Simulation summary

Task: estimate the r²SCAN molecular dynamics result for the recoil ejection of GeH2 from the surface of (100)-oriented Si0.5Ge0.5 (2×1 reconstruction, starting termination of one H per dimer atom, subsequent HCl uptake of 4.9 nm⁻²) (kick along the outward normal to the group GeH2 as a whole, which has 1 Ge-Si and 1 Ge-Ge bonds to the surface and whose Ge lies 3.36 Å below the highest atom, 1.22 nm² cell at 0 K, one trajectory after a recoil of 5.831 eV).
Answer: force pulling the GeH2 back (at 13.99 fs) 2.82 eV/Å, force pulling the GeH2 back (at 29.39 fs) 3.39 eV/Å, force pulling the GeH2 back (at 49.19 fs) 2.96 eV/Å, force pulling the GeH2 back (at 77.79 fs) 1.22 eV/Å, force pulling the GeH2 back (at 123.2 fs) 0.26 eV/Å and force pulling the GeH2 back (at 180.55 fs) 0.05 eV/Å